Simulation summary

Task: estimate the DFT-LDA result for (Na, Al)-codoped w-ZnO with Na on 25% and Al on 25% of cation sites (zero pressure, one Zn24Na12Al12O48 SQS, single-domain state) (remark: not checked against measurements).
Answer: stiffness tensor element c11 165 GPa, stiffness tensor element c12 96 GPa, stiffness tensor element c13 87 GPa, stiffness tensor element c33 161 GPa and stiffness tensor element c44 37 GPa

Task: estimate the r2SCAN+rVV10 result for the reaction Si-O + CH3OH → Si-OCH3 + H-O of one molecule with one Si-O bond in amorphous phase of HfSiO4 (reaction at Si in 4-fold O coordination, cleaving a representative 1.66 Å bond to O that is linked to 1 Si and 2 Hf at 100° and 101° to the cleaved bond) (remark: a learned potential made the glass; other bonds change too).
Answer: zero-point contribution to the precursor-state energy (referenced to the gas-phase molecule and pristine glass) 0.14 eV and ZPVE contribution to the reaction energy ΔE_r (w.r.t. the gas-phase reactant and guest-free glass) 0.07 eV

Q: What does DFT (r2SCAN) give for a Ga atom (bonded to 4 O at 1.83 to 1.86 Å) in amorphous In-Ga-O with In:Ga = 1:5 (defect-free, melt-quenched sample 5) (remark: such values missed their lab check; a learned potential made the glass)?
A: The gallium-71 quadrupolar coupling C_Q is 11.3 MHz and the EFG tensor asymmetry is 0.71.

Task: estimate the TASK on r2SCAN+rVV10 geometries result for an orthorhombic (Pca2_1) Hf0.5Zr0.5O2(001) ferroelectric capacitor with N-terminated TiN(111) electrodes at zero bias (8 cation planes thick, ordered alloy, rock-salt TiN strained to fit the film, abrupt single-domain model, polarization counted from cubic fluorite, with 1 O removed for each outermost cation at its top interface, polarized away from the top interface) (remark: not checked against measurements).
Answer: out-of-plane electric field in the film (negative when opposite to the polarization) 13.2 MV/cm

Task: estimate the DFT (PBEsol) result for a silver adatom on rhodium (111) (no chemical reaction with the support) (remark: the same calculation in r2SCAN+rVV10 missed its lab check).
Answer: adatom binding energy E_b, free-atom reference (positive = bound) 2.79 eV

Task: estimate the rev-vdW-DF2 result for the loss of one O atom from adsorbed O3 to the Ru(0001) surface, leaving O2* and O*, at a PF3 precoverage of 2.9 per nm² (slab cell with a surface area of 1.02 nm²) (remark: not checked against measurements; an adsorbed state may be short-lived; only a state on top of the layer, and a chemisorbed one may have been missed; it may split as it lands).
Answer: ΔE_rxn (species adsorbed separately) -6.42 eV

Q: What does rev-vdW-DF2 give for an antiparallel bilayer of CdCl2 on SnSe2 in AbC AcB stacking (sites lettered from the bottom, anions in capitals, strained to a common lattice) (remark: not checked against measurements)?
A: The ΔV (top vacuum − bottom vacuum) is 75.1 mV, the interlayer shear mode (SM) frequency for rigid layers is 14.7 cm⁻¹ and the interlayer breathing mode frequency in the rigid-layer approximation is 28.7 cm⁻¹.

Task: estimate the DD-PBE0 on HSE06 geometries result for Pt at a substitutional site neighboring Se at a substitutional site (Pt(Si)–Se(Si)) in diamond cubic Si (charge +1, spin 1/2, about C1 symmetry, nucleus: Si with 3 Si at 2.33 to 2.37 Å and 1 Pt at 2.34 Å, 2.34 Å from the atom with the most spin) (remark: sensitive to the k-mesh; rough, as it's sensitive to the k-mesh; the isotropic part lacks core polarization).
Answer: ²⁹Si isotropic hyperfine coupling constant -82.7 MHz and axial spin-dipolar term b of the ²⁹Si A-tensor (A∥ = a_iso + 2b) -20.1 MHz

Q: What does DFT-LDA give for antipolar orthorhombic (Pbca) ZrO2 with La on 6.25% of the cation sites, compensating vacancies on 1.56% of the O sites and uncompensated vacancies on 3.12% of the O sites (stress-free, one quasi-random Zr30La2O61 cell) (remark: not checked against measurements)?
A: The relative energy with respect to the ferroelectric Pca2_1 phase is -9.4 meV per formula unit.

Q: What does r2SCAN molecular dynamics give for the recoil ejection of SiH from the surface of 4H SiC (0001) slab with one H on every top Si atom (kick 25° from the outward normal at a random open azimuth to the group SiH as a whole, which has 3 Si-C bonds to the surface and whose Si lies 1.49 Å below the highest atom, 0.98 nm² cell at 0 K, one trajectory after a recoil of 14.91 eV)?
A: The SiH height at 83.75 fs relative to its initial position is 3.52 Å and the SiH height at 103.76 fs relative to its initial position is 4.00 Å.

Q: What does HSE06 on r2SCAN geometries give for BAs (F-43m) with Be replacing 1.56% of the B atoms (5.7×10²⁰ cm⁻³) (without spin-orbit coupling, periodic arrangement of neutral dopant atoms, undoped bulk r2SCAN cell dimensions) (remark: this method missed its lab check)?
A: The computed bandgap shift upon doping, measured between the host-like band edges is -0.068 eV.

Task: estimate the DFT (r2SCAN) result for an In atom (with a share of the trapped electrons; neighbours O at 2.15, 2.17, 2.26 and 2.60 Å; nearest metal Zn at 2.61 Å; 3.01 Å from the defect) at interstitial H (charge -1; as a hydroxyl; nearest metals Zn at 2.4 Å, Zn at 2.5 Å, In at 2.7 Å, In at 3.0 Å and Zn at 3.1 Å) in non-crystalline In–Ga–Zn oxide with [In]:[Ga]:[Zn] = 5:1:3 (remark: such values missed their lab check, which had only other elements; a learned potential made the glass; it may ionize in a larger cell; metals trap two of the electrons, and in HSE06 such forms are almost never as stable as charge +1).
Answer: ¹¹⁵In quadrupolar coupling constant C_Q -280 MHz and EFG tensor asymmetry 0.41

Task: estimate the HISS result for an Al-for-Si substitution neighboring a C-for-Si substitution (Al(Si)–C(Si)) in β-N4Si3 (N↑ − N↓ equivalent to 0 μB at q = -1 and 1 μB at q = -2) (remark: the pair isn't bound at some charges; from an extrapolated curve; such values missed their lab check).
Answer: ΔE_rel at q = -2, initial geometry q = -1 2.65 eV and Huang–Rhys factor on the q = -2 potential energy surface, starting from the q = -1 structure 60

Task: estimate the rev-vdW-DF2//r2SCAN+rVV10 result for the ligand transfer F* + Si(CH3)4 → CH3* + SiF(CH3)3, which hands CH3 to a top Hf atom (originally bonded to 6 F) on amorphous-phase HfOF2 (1.39 nm² slab cell) (remark: r2SCAN+rVV10 missed its lab check on barriers; a higher saddle may lie on the way; one site of one small amorphous model; the barrier may be largely the molecule's release from another site).
Answer: activation energy E_a, referenced to the adsorbed state 1.96 eV, E_TS relative to the separated reactants 1.34 eV, reverse barrier from the adsorbed products 1.18 eV and overall energy barrier, desorption included (largest energy rise from any state to any later state) 1.96 eV

Task: estimate the rev-vdW-DF2 result for Al(acac)(CH3)2/Pt(111) (acac: acetylacetonate) (remark: a bond is so stretched that an adsorbate may be little more than its pieces; some starts fell apart, so it may be short-lived).
Answer: closest Al(ads)–Pt(surf) contact 2.42 Å, closest C(ads)–Pt(surf) contact 2.11 Å, closest O(ads)–Pt(surf) contact 2.16 Å, aluminum–carbon bond length in the adsorbate 1.96 Å, longest carbon-carbon bond length in the adsorbate 1.55 Å and aluminum–oxygen bond length in the adsorbate 1.77 Å

Task: estimate the TASK on r2SCAN geometries result for InSb (F-43m) with Si replacing 6.25% of the In atoms (9.0×10²⁰ cm⁻³) (periodically repeated neutral impurity, at the pure host's r2SCAN+rVV10 lattice constants, SOC not included) (remark: the same calculation in HSE06 missed its lab check).
Answer: computed bandgap shift upon doping, measured between the host-like band edges -0.171 eV